We ran ωB97M-V//ωB97X-D3(BJ) on the gas-phase dissociative ionization e⁻ + SiHClBrI → SiHClI⁺ + Br + 2 e⁻ (remark: not checked against measurements) and found that its thermochemical threshold energy at 0 K is 11.34 eV.

We ran PBE0-D3(BJ)//ωB97X-D3(BJ) on the gas-phase dissociative ionization e⁻ + GaMePh → GaPh + CH3⁺ + 2 e⁻ (remark: not checked against measurements) and found that its thermochemical threshold energy at 0 K is 11.43 eV.

We ran ωB97M-V//ωB97X-D3(BJ) on ion-pair production in the gas phase (e + TaO(NH₂) → TaO⁺ + NH₂⁻ + e) (remark: not checked against measurements; spin-contaminated) and found that its thermochemical threshold energy at 0 K is 11.44 eV.

When the gas-phase dissociative ionization e⁻ + BMe2(OAc) → BMe2⁺ + OAc + 2 e⁻ is calculated with r2SCAN-D4//ωB97X-D3(BJ) (remark: not checked against measurements), the thermochemical threshold energy at 0 K is 11.33 eV.

When the gas-phase dissociative ionization e⁻ + CBrI2 → CBrI + I⁺ + 2 e⁻ is calculated with PBE0-D3(BJ)//ωB97X-D3(BJ) (remark: not checked against measurements), the thermochemical threshold energy at 0 K is 12.39 eV.

We ran B2GP-PLYP-D3(BJ)//ωB97X-D3(BJ) on the gas-phase dissociative electron attachment e⁻ + Rh(C4H6) → Rh⁻ + 1,3-C4H6 (ligand: butadiene) (remark: not checked against measurements; an atom's spin-orbit lowering may be too small) and found that its thermochemical threshold energy at 0 K is 1.20 eV.

We ran r2SCAN-D4//ωB97X-D3(BJ) on the gas-phase dissociative ionization e⁻ + BiMe2 → BiMe + CH3⁺ + 2 e⁻ (remark: not checked against measurements) and found that its thermochemical threshold energy at 0 K is 11.77 eV.

We ran PBE0-D3(BJ)//ωB97X-D3(BJ) on the gas-phase electron-impact dissociative ionization e + CoBr(CO)₃ → Co(CO)₃⁺ + Br + 2e (remark: not checked against measurements; a ground state's spin is unsure) and found that its thermochemical threshold energy at 0 K is 10.18 eV.

We ran B2GP-PLYP-D3(BJ)//ωB97X-D3(BJ) on the gas-phase ion-pair dissociation e⁻ + CFClI₂ → CClI₂⁺ + F⁻ + e⁻ (remark: not checked against measurements) and found that its thermochemical threshold energy at 0 K is 8.39 eV.

We ran CCSD(T)//ωB97X-D3(BJ) on ion-pair production in the gas phase (e + TiF(OH)₂ → TiF(OH)⁺ + OH⁻ + e) (remark: not checked against measurements) and found that its thermochemical threshold energy at 0 K is 10.84 eV.

When the gas-phase ion-pair formation e⁻ + GaMe2Ph → GaMe2⁺ + Ph⁻ + e⁻ is calculated with ωB97M-V//ωB97X-D3(BJ) (remark: not checked against measurements), the thermochemical threshold energy at 0 K is 8.51 eV.

We ran B2GP-PLYP-D3(BJ)//ωB97X-D3(BJ) on the gas-phase dissociative ionization e⁻ + Al(MeCp) → Al⁺ + MeCp + 2 e⁻ (remark: not checked against measurements) and found that its thermochemical threshold energy at 0 K is 9.80 eV.